| Crystal | Symmetry | Theory | Result |
|---|---|---|---|
| Ir4InSn6 | I-42m | DFT (r2SCAN) | absorption of a small sphere in water (400 to 700 nm) 9.1 μm²/μm³; absorption of a small sphere in water (700 to 1350 nm) 6.5 μm²/μm³ |
| Tl6Br5F | C2/m, no. 12 | hybrid DFT (HSE06) | calculated least direct gap 2.45 eV; calculated band gap with spin-orbit coupling 2.22 eV; calculated least direct gap with spin-orbit coupling 2.25 eV |
| SrPd3Al5 | Cmcm, no. 63 | DFT (r2SCAN) | colour CIELAB (L*) 81; colour CIELAB (a*) 6; colour CIELAB (b*) 18; colour CIELAB (C*) 19 |
| ScMgSn | P4/nmm | DFT (r2SCAN) | magnetic moment 0.00 μB per atom |